Computed values

[rev-vdW-DF2//r2SCAN+rVV10] SnF₄ (bulk) in I4/mmm, etch reaction SnF4(s) + 4 HBr(g) → SnBr4(g) + 4 HF(g) (remark: only r2SCAN+rVV10 has a lab check's verdict): overall reaction energy per atom removed = -0.71 eV